Computed values

[WC] Zr4NiCo (I422): density of states N(E) averaged over approximately EF ± 0.2 eV = 1.214 states/eV per atom
[r²SCAN] ScGe2SbSe4S (Cm, #8): hole conductivity effective mass (directional harmonic mean) = 0.178 m_e, highest Gamma-point phonon wavenumber of the calculated cell = 272.6 cm^-1